Simulation summary

## tetragonal (P42/nmc) Hf0.5Zr0.5O2 with Al on 6.25% of the cation sites and compensating vacancies on 1.56% of the O sites, clamped to the polar phase's (111) plane at -3% biaxial strain, in its own lowest orientation, one quasi-random Hf15Zr15Al2O63 cell
r2SCAN+rVV10 results
remark: the tetragonal cell is distorted, and is tetragonal only on average
density: 7.931 g/cm^3
effective polar phonon frequency ω_eff: 279 cm-1

## reduced-density amorphous InGaZnO4 (ρ = 5.53 g cm⁻³), O atom (bonded to 1 In and 2 Ga; 3.42 Å from the defect) at an O vacancy holding one H (charge -1; as H on metal; the missing O was bonded to 1 Ga and 2 Zn; nearest metals Ga at 1.8 Å, Zn at 2.1 Å, Zn at 2.6 Å, In at 2.9 Å and Ga at 3.1 Å)
r2SCAN meta-GGA results
remark: such values missed their lab check; a learned potential made the glass; the structure isn't a minimum in HSE06; it may ionize in a larger cell; metals trap two of the electrons, and in HSE06 such forms are almost never as stable as charge +1; includes a lasting rearrangement of the glass
¹⁷O quadrupole coupling C_Q (eQV_zz/h): 4.18 MHz
quadrupolar asymmetry parameter ηQ: 0.28

## TaN (space group P-62m), Cl trapped at a vacancy of Ta, the lowest of the inequivalent Ta sites
PBEsol on rescaled r2SCAN geometries results
remark: not checked against measurements; the small cell strains the interstitial, raising its energy; includes the vacancy's move to another kind of site
base-10 logarithm of the number of vacancies per host atom needed to bind half of the chlorine atoms at 100 °C: -52.7
base-10 logarithm of the number of vacancies per host atom needed to bind half of the chlorine atoms at 400 °C: -29.3
base-10 logarithm of the number of vacancies per host atom needed to bind half of the chlorine atoms at 800 °C: -18.4

## Cl-terminated Si0.5Ge0.5(100)-(2×1) (one Cl per dimer atom), reaction SiH3Me → SiH2Me* + H* (SiH3Me = methylsilane), 1.22 nm² cell, gas at 10 Pa
transition-state theory on optB88-vdW//r2SCAN+rVV10 results
remark: r2SCAN+rVV10 missed its lab check on sticking probabilities; one random arrangement of the alloy; with estimated vibrations
common logarithm of the forward reaction rate coefficient (per second, from the adsorbed state) at 250 °C: -5.3

## gas-phase reaction AsCl2(OiPr) → AsCl2 + OiPr
ωB97M-V//PBE0-D3(BJ) results
remark: not checked against measurements
bond-breaking enthalpy at 298 K: 314.5 kJ mol⁻¹
ΔrG (298 K, 1 bar): 258 kJ mol⁻¹
ΔrG (500 K, 1 bar): 218 kJ mol⁻¹
ΔrG (700 K, 1 bar): 178 kJ mol⁻¹

## intermediate local minimum on the potential energy surface of the gas-phase protolysis RhF6 + HI → RhF5I + HF, quartet, whose only reacting bonds are the old Rh-F and the new H-F
ωB97X-D3(BJ) results
net unpaired spin population on the atoms from the first reactant: 1.38

## ionizing electron–Cu(CO)2 collision in the gas phase that yields the Cu(CO) cation, a neutral CO fragment and 2 free electrons
B2GP-PLYP-D3(BJ)//ωB97X-D3(BJ) results
remark: not checked against measurements
reaction threshold energy from thermochemistry at 0 K: 7.80 eV

## 5-layer stack of MoS2 in AbA BaB AcA CaC AcA stacking, sites lettered from the bottom, anions in capitals
HSE06 on r2SCAN+rVV10 geometries results
remark: not checked against measurements
CBM at K vs. vacuum (top surface): -4.270 eV
contribution of layer 1 from the bottom to the conduction band minimum: 0.00 %
contribution of layer 2 from the bottom to the conduction band minimum: 100 %
contribution of layer 3 from the bottom to the conduction band minimum: 0.00 %
contribution of layer 4 from the bottom to the conduction band minimum: 0.00 %
contribution of layer 5 from the bottom to the conduction band minimum: 0.00 %

## pristine W(100), one impact of a neutral 15 eV He atom, incident along the normal, on a line that passes 0.70 Å from W at the top and 1.57 Å from W 1.5 Å below the top, slab at 0 K
r2SCAN molecular dynamics results
remark: one trajectory, not a mean
He projectile depth at deepest penetration (from the topmost host atom, positive downward): -0.77 angstrom
minimum projectile–W separation during the impact: 1.18 angstrom
max. recoil KE of any W slab atom: 0.57 eV

## reaction of liquid water with Si(GeH3)2F-H (a cluster model of SiGe) that breaks the Si-H bond, 3 further explicit waters, in pure water, associative path
ωB97M-V/C-PCM//B3LYP-D4 results
remark: this method missed its lab check; the change with temperature is unreliable
base-10 logarithm of the per-bond Eyring rate (s⁻¹) in neat water at 80 °C: -0.9
base-10 logarithm of the per-bond Eyring rate (s⁻¹) in neat water at 160 °C: 0.2

## the aqueous reaction H2O2 + Zr(OH)3(OZrF3) → ZrF3(OOH) + Zr(OH)4, undissociated molecules at 1 mol/L in pure water, no explicit solvent
r2SCAN-D4/SMD//B3LYP-D4 results
remark: checked against only a few measurements
ΔrG(25 °C): 2.9 kJ mol⁻¹

## freestanding (101)-oriented HfO2 thin film 4 cation layers thick, cut from the ferroelectric orthorhombic Pca2_1 phase, polar axis c, 1×2 cell, with 1 × (O²⁻ added on the positive face and O²⁻ taken off on the negative face) per 73 Å² cell
r2SCAN+rVV10 results
remark: not checked against measurements; it may have no barrier to the lower form; only metastable
σ_surf along the 5.01 Å cell vector (tension-positive convention): -0.73 N/m
tension-positive surface stress at right angles to the cell's 5.01 Å side: 5.95 N/m
shear surface stress along the 5.01 Å cell edge (absolute value): 1.04 N/m

## amorphous In-Zn oxide (In:Zn = 1:1), In atom (neighbours O at 2.07, 2.08, 2.12, 2.18 and 2.30 Å; nearest metal Zn at 3.04 Å), defect-free, quenched sample 4
HSE06 ΔSCF on r2SCAN geometries results
remark: not checked against measurements; a learned potential made the glass
XPS chemical shift ΔEb of the In 3d level relative to its mean in the defect-free film: 0.02 eV

## metathesis reaction InF3 + Si2H6 → InHF2 + SiH3SiH2F in the gas phase
ωB97M-V//ωB97X-D3(BJ) results
remark: not checked against measurements
heat of reaction ΔH at 298 K: -103.5 kJ mol⁻¹
ΔG_rxn (100 °C, 1 bar): -110.9 kJ mol⁻¹
ΔG_rxn (200 °C, 1 bar): -112.9 kJ mol⁻¹
ΔG_rxn (300 °C, 1 bar): -114.9 kJ mol⁻¹
ΔG_rxn (400 °C, 1 bar): -117.0 kJ mol⁻¹

## gas-phase DI channel e⁻ + SiH2(OH) → 2e⁻ + SiH(OH)⁺ + H
PBE0-D3(BJ)//ωB97X-D3(BJ) results
remark: not checked against measurements
reaction threshold energy from thermochemistry at 0 K: 11.03 eV

## 2×1-reconstructed (100) face of germanium with one hydrogen atom chemisorbed on every dimer atom, band of the antisymmetric deformation of CH3 bonded to N (the lower in wavenumber of 2 such; 3 modes per cell) at the reacting site after the step Ge-H* + Hf(NEtMe)4 → Ge-Hf(NEtMe)3* + HNEtMe, 1.3 nm² cell
r2SCAN+rVV10 results
remark: the product may have lower forms
position of the band's lowest-lying mode in the harmonic approximation: 1409 cm-1
max. harmonic freq. in the band: 1445 cm-1

## Al,Gd-codoped polar orthorhombic (Pca2_1) ZrO2 with Al on 6.25% and Gd on 6.25% of the cation sites and compensating vacancies on 3.12% of the O sites, stress-free, one quasi-random Zr28Al2Gd2O62 cell, single domain, axis 1 the long one and 3 along the polarization as counted from fluorite
DFT (PBEsol) results
remark: not checked against measurements; a more distorted form of the stress-free polar phase is lower
piezoelectric stress coefficient e33: -1.96 C/m2
piezoelectric stress coefficient e31: -1.57 C/m2
piezoelectric stress coefficient e32: -1.59 C/m2
piezoelectric stress coefficient e15: -0.20 C/m2
piezoelectric stress coefficient e24: 0.83 C/m2

## InGaZnO4 (R3m) containing 3.1×10²¹ cm⁻³ of W_Ga defects (25% of Ga sites), crystal with Ga and Zn in separate layers, periodic array of neutral dopants, at the undoped r2SCAN lattice, site symmetry m, no spin-orbit coupling
TASK on r2SCAN geometries results
remark: not checked against measurements; another form is close in energy, and other methods may prefer it; dopant states pin the Fermi level, so the carrier count is an estimate
atom-projected weight of W at the conduction band edge EC: 17 %
difference in conduction band edge energy between spin channels (minority minus majority): 0.805 eV

## isolated neutral C–Mo atom pair, lowest electronic state found, relative to the separate atoms
scalar-relativistic Hartree-Fock results
remark: not checked against measurements
pair interaction energy at an interatomic distance of 0.4 Å: 1008.2 eV
pair interaction energy at an interatomic distance of 0.45 Å: 730.1 eV
pair interaction energy at an interatomic distance of 0.5 Å: 542.5 eV
pair interaction energy at an interatomic distance of 0.6 Å: 314.2 eV
pair interaction energy at an interatomic distance of 0.7 Å: 184.6 eV
pair interaction energy at an interatomic distance of 0.8 Å: 107.5 eV

## a-InGaZnO (In:Ga:Zn = 1:3:2), In atom (bonded to 6 O; 3.51 Å from the defect) at an O vacancy (charge 0; the missing O was bonded to 1 In and 2 Ga; nearest metals Ga at 1.5 Å, Ga at 1.6 Å, In at 2.7 Å, Zn at 3.3 Å and In at 3.5 Å)
HSE06 on r2SCAN geometries results
remark: such values missed their lab check, which had only other elements; a learned potential made the glass
¹¹⁵In quadrupolar coupling constant C_Q: 98 MHz

## *CH3C(CH)NC(CH3)NC(CH2)CH2 → *CH3C(C)NC(CH3)NC(CH2)CH2 + *H over Cu(111)
RPBE//rev-vdW-DF2 results
remark: not checked against measurements
reaction energy E_rxn, non-interacting separate adsorbates: 1.22 eV

## gas-phase abstraction Ni(EtCp)2 + H → Ni(cyclo[C(CH2CH2)CHCHCHCH])(EtCp) + H2
r2SCAN-D4//ωB97X-D3(BJ) results
remark: the same calculation in ωB97M-V missed its lab check on transition metals' reaction enthalpies
heat of reaction ΔH at 298 K: -59.5 kJ mol⁻¹

## α-quartz SiO2, carbon substitutional on oxygen adjacent to a carbon substitutional on silicon, charge +1, spin 1/2, about C1 symmetry, nucleus: O with 1 C at 1.28 Å and 1 Si at 1.70 Å, 2.31 Å from the atom with the most spin
r2SCAN on HSE06 geometries results
remark: in a test radical the isotropic part was over 25% off the all-electron value
Fermi contact hyperfine coupling a_iso of ¹⁷O: -27.9 MHz
A_dip(¹⁷O) (A∥ = A_iso + 2A_dip): -9.23 MHz

## the reaction Co(CO)* → Co* + CO* on Co/Si-terminated CoSi(100) precovered with 13.7 Si per nm², 1.17 nm² cell
optB88-vdW//rev-vdW-DF2 results
remark: this method puts whole depositions too far uphill; an adsorbed state may be short-lived
reaction energy E_rxn, non-interacting separate adsorbates: 1.21 eV